At the LAK on r2SCAN geometries level, GaP (F-43m) with a substitutional silicon concentration of 1.5×10²¹ cm⁻³ (6.25% of the phosphorus sublattice) (periodic dopants in charge state q = 0, undoped lattice parameters from r2SCAN, w/o SOC) (remark: not checked against measurements) shows a depth of the Fermi level below the VBM of 0.267 eV and an E_CBM − EF of 2.302 eV.

At the HSE06 on r2SCAN geometries level, AlAs (F-43m) with a substitutional cadmium concentration of 1.4×10²¹ cm⁻³ (6.25% of the aluminum sublattice) (periodic dopants in charge state q = 0, undoped lattice parameters from r2SCAN, w/o SOC) (remark: not checked against measurements) shows a Fermi level depth below the valence band maximum (undoped host, rigid-band approximation, same hole concentration) of 0.238 eV and a density of states at EF with the host bands unperturbed and EF shifted to give the same hole concentration of 8.6e+21 per eV per cm³.

At the LAK on r2SCAN geometries level, BP (F-43m) with Si on 6.25% of the P sites (2.7×10²¹ cm⁻³) (periodic array of neutral dopants, at the undoped r2SCAN lattice, no spin-orbit coupling) (remark: not checked against measurements; the Fermi level is uncertain) shows a depth of the Fermi level below the VBM of 0.492 eV and an E_CBM − EF of 2.118 eV.

According to LAK on r2SCAN geometries, CdTe (F-43m) with Cu replacing 3.12% of the Cd atoms (4.5×10²⁰ cm⁻³) (ordered neutral dopants, r2SCAN+rVV10 lattice parameters of the pristine host, spin-orbit coupling neglected) (remark: not checked against measurements) has a Fermi level position below the valence band maximum of the undoped host at the same hole concentration with a jellium background of 0.125 eV.

At the LAK on r2SCAN geometries level, ZnTe (F-43m) with P replacing 1.56% of the Te atoms (2.8×10²⁰ cm⁻³) (ordered neutral dopants, r2SCAN+rVV10 lattice parameters of the pristine host, spin-orbit coupling neglected) (remark: not checked against measurements) shows a Fermi level position below the valence band maximum of the undoped host at the same hole concentration with a jellium background of 0.102 eV.

At the r2SCAN meta-GGA level, GaP (F-43m) with a substitutional zinc concentration of 1.5×10²¹ cm⁻³ (6.25% of the gallium sublattice) (periodic dopants in charge state q = 0, undoped lattice parameters from r2SCAN, w/o SOC) (remark: not checked against measurements) shows a Fermi level position below the valence band maximum of the undoped host at the same hole concentration with a jellium background of 0.333 eV.

At the r2SCAN meta-GGA level, BAs (F-43m) with Be replacing 1.56% of the B atoms (5.7×10²⁰ cm⁻³) (periodic dopants in charge state q = 0, undoped lattice parameters from r2SCAN, w/o SOC) (remark: not checked against measurements) shows a depth of the Fermi level below the VBM of 0.246 eV and an E_CBM − EF of 1.567 eV.

According to HSE06 on r2SCAN geometries, the P-4m2 phase of InAlP₂ with cadmium substituted for 6.25% of its aluminum atoms (6.8×10²⁰ dopants per cm³) (ordered alloy supercell, periodic charge-neutral doping, pristine r2SCAN lattice constants, SOC not included) (remark: not checked against measurements) has a depth of the Fermi level below the VBM of 0.182 eV and an E_CBM − EF of 2.407 eV.

According to TASK on r2SCAN geometries, InSb (F-43m) with Mg replacing 1.56% of the In atoms (2.3×10²⁰ cm⁻³) (ordered neutral dopants, r2SCAN+rVV10 lattice parameters of the pristine host, spin-orbit coupling neglected) (remark: not checked against measurements) has a Fermi level depth below the valence band maximum (undoped host, rigid-band approximation, same hole concentration) of 0.134 eV and a density of states at EF with the host bands unperturbed and EF shifted to give the same hole concentration of 2.6e+21 per eV per cm³.

At the TASK on r2SCAN geometries level, the P-4m2 phase of InAlP₂ with cadmium substituted for 3.12% of its aluminum atoms (3.4×10²⁰ dopants per cm³) (ordered alloy supercell, periodic charge-neutral doping, pristine r2SCAN lattice constants, SOC not included) (remark: not checked against measurements) shows a Fermi level depth below the valence band maximum (undoped host, rigid-band approximation, same hole concentration) of 0.155 eV and a density of states at EF with the host bands unperturbed and EF shifted to give the same hole concentration of 4.1e+21 per eV per cm³.

At the TASK on r2SCAN geometries level, GaSb (F-43m) with a substitutional germanium concentration of 1.1×10²¹ cm⁻³ (6.25% of the antimony sublattice) (ordered neutral dopants, r2SCAN+rVV10 lattice parameters of the pristine host, spin-orbit coupling neglected) (remark: not checked against measurements) shows a Fermi level depth below the valence band maximum (undoped host, rigid-band approximation, same hole concentration) of 0.415 eV and a density of states at EF with the host bands unperturbed and EF shifted to give the same hole concentration of 4.5e+21 per eV per cm³.

At the r2SCAN meta-GGA level, CdTe (F-43m) with As on 1.56% of the Te sites (2.3×10²⁰ cm⁻³) (periodic array of neutral dopants, at the undoped r2SCAN+rVV10 lattice, no spin-orbit coupling) (remark: not checked against measurements) shows a Fermi level position below the valence band maximum of the undoped host at the same hole concentration with a jellium background of 0.081 eV.